## film of amorphous Ta2O5 on MoSe2 monolayer
r2SCAN with hybrid band edges results
remark: a learned potential made the glass; this method failed its lab check
CBO (Ta2O5 relative to MoSe2): 0.66 eV
VBO (MoSe2 relative to Ta2O5): 3.221 eV

## film of amorphous Hf2La2O7 on InGaP2
dielectric-dependent PBE0 results
remark: a learned potential made the glass; this method failed its lab check
calculated electronic band gap of the insulating layer: 5.764 eV

## Bi3Se4(0001)/KAgO(211) interface
r2SCAN+rVV10 results
remark: this method failed a lab check: work of separation
separation work: 0.17 J/m²

## Pnma SrRuO3(010) on I41/a BaMoO4(001)
r2SCAN+rVV10 with HSE06 band edges results
remark: this method failed a lab check: a barrier's change between two metals on one substrate
barrier height ΦBn: 1.53 eV
barrier height ΦBp: 4.00 eV

## Se(10-10)/GaPO4(0001) interface
r2SCAN+rVV10 results
separation work: 0.66 J/m²
smallest cross-interface atomic separation: 2.26 Å
interface dipole potential step ΔV: -3.36 eV

## DyNiSb(110) grown on GeS(100)
r2SCAN+rVV10 with HSE06 band edges results
remark: 4f levels left out
VBO (DyNiSb relative to GeS): 0.90 eV
CBO (DyNiSb relative to GeS): -0.35 eV

## AlxGa1−xAs (x = 0.4375)/Si1−xGex (x = 0.90625) interface on a (110) Ge substrate
HSE06 + spin-orbit coupling results
remark: this method failed a lab check: barrier for electrons
CBO (Si0.09375Ge0.90625 relative to Al0.4375Ga0.5625As): -0.348 eV

## CaMg2N2(0001)/InN(0001)A interface
r2SCAN+rVV10 results
separation work: 2.34 J/m²
smallest cross-interface atomic separation: 2.11 Å

## Ti(0001)/4H-SiC(0001) contact with N substituted for C at the interface, 3.05 × 10¹⁴ atoms per square centimeter
DFT-r2SCAN results
remark: the reference site may not be converged; an idealized interface; this method failed its lab check on Si and Ge
interface segregation energy relative to bulk 4H-SiC: -0.95 eV

## Hg0.25Mg0.75S0.6875Te0.3125/InAs0.375P0.375Sb0.25 interface on a (110) InAs substrate
HSE06 + spin-orbit coupling results
VBO (Hg0.25Mg0.75S0.6875Te0.3125 relative to InAs0.375P0.375Sb0.25): -0.757 eV
calculated bandgap of Hg0.25Mg0.75S0.6875Te0.3125: 1.661 eV
calculated bandgap of InAs0.375P0.375Sb0.25: 0.369 eV

## ZrSiO4(100)/AlSb(110) interface
r2SCAN+rVV10 results
separation work: 1.24 J/m²
smallest cross-interface atomic separation: 1.82 Å
interface dipole potential step ΔV: -0.65 eV

## ZrSSe/SiH heterobilayer
r2SCAN+rVV10 results
remark: unreliable, as it has next to no gap
binding energy between the layers: 8.68 meV/Å^2
van der Waals gap: 2.743 Å
potential step due to the interface dipole: 0.075 eV

## In0.1875Al0.5Ga0.3125P0.3125Sb0.6875/HgxCd1−xS (x = 0.5) interface on a (110) InP substrate
HSE06 + spin-orbit coupling results
remark: this method failed a lab check: barrier for electrons
CBO (Hg0.5Cd0.5S relative to In0.1875Al0.5Ga0.3125P0.3125Sb0.6875): -1.258 eV

## GaN(000-1) covered by Au5Sn
r2SCAN with HSE06 band edges results
remark: this method failed its lab check
barrier height ΦBn: 1.53 eV
barrier height ΦBp: 1.62 eV

## CoAl(110)/Ga2AsP(100) [zincblende (110)] interface
r2SCAN+rVV10 results
remark: this method failed a lab check: work of separation
separation work: 2.16 J/m²

## LaIr2 on ZnO(0001)
r2SCAN with HSE06 band edges results
remark: this method failed its lab check
barrier height ΦBn: -0.08 eV
barrier height ΦBp: 2.58 eV